DFT-PBE run on TiMoN2 (P-6m2, no. 187), (11-20)-oriented surface, film thickness 8.5 Å finished: mean density of states in a window of roughly ±0.2 eV centred on EF = 0.518 states/eV per atom
DFT (LDA) run on WReS3Te (P21/m), sheet, 3 layers finished: mean density of states in a window of roughly ±0.2 eV centred on EF = 0.406 states/eV per atom
DFT-PBE run on W3Mo2 (Fmmm, no. 69), (010)-oriented surface, film thickness 6.7 Å finished: mean density of states in a window of roughly ±0.2 eV centred on EF = 0.985 states/eV per atom
PBE+SOC run on LiPd2Sb (Fm-3m, no. 225) finished: mean density of states in a window of roughly ±0.2 eV centred on EF = 0.420 states/eV per atom, average Fermi velocity = 7.729 10⁵ m/s
DFT-PBE run on CeCu2Ge2 (I4/mmm), (100) surface, 4.2 Å film finished: mean density of states in a window of roughly ±0.2 eV centred on EF = 1.518 states/eV per atom, spin polarization P close to the Fermi level = 75.74 %, maximum atom-resolved spin moment = 0.868 μ_B
DFT-PBE run on YSc2N3 (P-3m1, no. 164) finished: mean density of states in a window of roughly ±0.2 eV centred on EF = 0.023 states/eV per atom
DFT (r2SCAN) run on hcp Y (P63/mmc, no. 194), (10-11)-oriented surface, film thickness 8.2 Å finished: mean density of states in a window of roughly ±0.2 eV centred on EF = 2.107 states/eV per atom
LDA (VWN) run on WGeSi, (010) film, approximately 8 Å in thickness, {001}-oriented with respect to the parent tetragonal axes finished: mean density of states in a window of roughly ±0.2 eV centred on EF = 0.596 states/eV per atom
DFT-PBE run on rock-salt LaSb (Fm-3m), (001) surface, 6.5 Å film (remark: doubtful) finished: mean density of states in a window of roughly ±0.2 eV centred on EF = 0.071 states/eV per atom
revPBE run on YPtZn (I4mm, no. 107), (110)-oriented surface, film thickness 12.4 Å finished: mean density of states in a window of roughly ±0.2 eV centred on EF = 0.455 states/eV per atom
DFT-PBE run on WZrSi2 (Pmc21, no. 26), (010)-oriented surface, film thickness 5.0 Å finished: mean density of states in a window of roughly ±0.2 eV centred on EF = 0.506 states/eV per atom
r2SCAN+rVV10 run on Hf2Ta3C5 (I4/mmm), (110) surface, 6.8 Å film finished: mean density of states in a window of roughly ±0.2 eV centred on EF = 0.221 states/eV per atom
DFT-PBE run on pyrite-type CuS2, (001)-oriented surface, film thickness 5.7 Å finished: mean density of states in a window of roughly ±0.2 eV centred on EF = 0.815 states/eV per atom
WC run on MoSi2-type Hf2Cu, (001)-oriented surface, film thickness 16.8 Å finished: mean density of states in a window of roughly ±0.2 eV centred on EF = 1.407 states/eV per atom
DFT (r2SCAN) run on CoNiCuAl3 (Amm2, no. 38), (010)-oriented surface, film thickness 6.1 Å finished: mean density of states in a window of roughly ±0.2 eV centred on EF = 0.430 states/eV per atom
DFT-PBE run on AuIn4 (Ccce), (110) surface, 5.7 Å film finished: mean density of states in a window of roughly ±0.2 eV centred on EF = 0.574 states/eV per atom
DFT-PBE run on VMn (Pm-3m, no. 221), (110)-oriented surface, film thickness 9.9 Å (remark: doubtful) finished: mean density of states in a window of roughly ±0.2 eV centred on EF = 0.849 states/eV per atom
DFT (r2SCAN) run on L12 LaPd3, (111)-oriented surface, film thickness 7.3 Å finished: mean density of states in a window of roughly ±0.2 eV centred on EF = 0.433 states/eV per atom
optB88-vdW run on Ta2NbC3 (P-3m1, no. 164), (10-10)-oriented surface, film thickness 11.0 Å finished: mean density of states in a window of roughly ±0.2 eV centred on EF = 0.421 states/eV per atom
DFT-PBE run on YNi2Ge2 (I4/mmm), (100) surface, 4.1 Å film finished: mean density of states in a window of roughly ±0.2 eV centred on EF = 0.677 states/eV per atom
DFT-PBE run on GaAl3 (C2/m, no. 12), (010)-oriented surface, film thickness 11.7 Å finished: mean density of states in a window of roughly ±0.2 eV centred on EF = 0.402 states/eV per atom
DFT (r2SCAN) run on MgZn2-type BaMg2, (10-10)-oriented surface, film thickness 5.7 Å finished: mean density of states in a window of roughly ±0.2 eV centred on EF = 0.953 states/eV per atom
DFT-PBEsol run on Zr3CN2 (Immm, no. 71), (010)-oriented surface, film thickness 4.6 Å finished: mean density of states in a window of roughly ±0.2 eV centred on EF = 0.452 states/eV per atom
DFT-PBEsol run on RuNi (P4/mmm, no. 123), (101)-oriented surface, film thickness 4.2 Å finished: mean density of states in a window of roughly ±0.2 eV centred on EF = 1.453 states/eV per atom
rev-vdW-DF2 run on BaMnGe (P4/nmm, no. 129), (100)-oriented surface, film thickness 9.9 Å (remark: doubtful: this method may have relaxed the cell to another structure than the given one) finished: mean density of states in a window of roughly ±0.2 eV centred on EF = 0.923 states/eV per atom, spin polarization P close to the Fermi level = 20.37 %, maximum atom-resolved spin moment = 1.517 μ_B
DFT (r2SCAN) run on TiSi2, (001) film, about 7 Å thick, with tin in place of the outermost silicon finished: mean density of states in a window of roughly ±0.2 eV centred on EF = 0.504 states/eV per atom
RPBE run on InBi (P4/nmm, no. 129) (remark: doubtful) finished: mean density of states in a window of roughly ±0.2 eV centred on EF = 0.303 states/eV per atom
DFT-PBEsol run on Co2ZrSi2 (I4/mmm), (100) surface, 5.6 Å film finished: mean density of states in a window of roughly ±0.2 eV centred on EF = 1.027 states/eV per atom
revPBE run on MnP-type CoP, (001)-oriented surface, film thickness 5.5 Å finished: mean density of states in a window of roughly ±0.2 eV centred on EF = 0.667 states/eV per atom
RPBE run on ZrSnTe4 (P2/m), sheet, 2 layers (remark: doubtful) finished: mean density of states in a window of roughly ±0.2 eV centred on EF = 0.326 states/eV per atom
DFT-PBE run on half-Heusler MgNiBi, (110)-oriented surface, film thickness 4.4 Å finished: mean density of states in a window of roughly ±0.2 eV centred on EF = 0.802 states/eV per atom
r2SCAN+D4 run on In (Fm-3m), (110) surface, 9.8 Å film finished: mean density of states in a window of roughly ±0.2 eV centred on EF = 0.555 states/eV per atom